With HSE06-D3(BJ)//r2SCAN+rVV10, we obtain for the etch step (*O)Si(OH)3 + H2O(g) → *OH + Si(OH)4(g) (H2O breaking the last Si-O back bond, with a neighbouring group of the surface as the proton's relay; once the site has reacted with 2 H2O) on low-cristobalite SiO2(101) carrying 4.9 single silanol (≡Si–OH) sites per nm² (1.63 nm² supercell) a calculated band gap of the thin slab before the reaction step, including surface states of 7.71 eV, a highest occupied level of the slab relative to the vacuum level before reaction of -9.18 eV, a position of the slab's lowest empty level prior to reaction, with the vacuum level set to zero of -1.47 eV, a calculated gap between the highest occupied and lowest unoccupied levels of the thin slab at the TS, including surface states of 6.78 eV, a calculated thin-slab band gap including surface states after the reaction step and removal of any gaseous product of 7.47 eV and an E_HOMO − E_vac of the slab (after the step, any gaseous product desorbed) of -8.73 eV.